DFT results

Q: What does r²SCAN+rVV10 give for one O2 molecule on freestanding O-doped porous monolayer h-BN (one N and the three adjacent atoms removed, O substituting for the 6 rim atoms) (remark: r2SCAN+rVV10 missed its lab check on the few such cases measured)?
A: The energy relative to the free gas (at the transition state for passing through) is 0.37 eV, the adsorption energy (in its physisorption well, negative if bound) is -0.148 eV and the barrier to pass through the sheet from its physisorption well is 0.52 eV.

Task: estimate the RPBE-D3(0) on r²SCAN+rVV10 geometries result for a single NH3 molecule on freestanding graphene with a pore formed by removing one six-carbon ring and capping each of the 6 edge atoms with one H (remark: r2SCAN+rVV10 missed its lab check on the few such cases measured; partly strain, at r2SCAN+rVV10's lattice constant).
Answer: energy relative to the free gas (at the transition state for passing through) 1.61 eV and barrier to pass through the sheet from its physisorption well 1.98 eV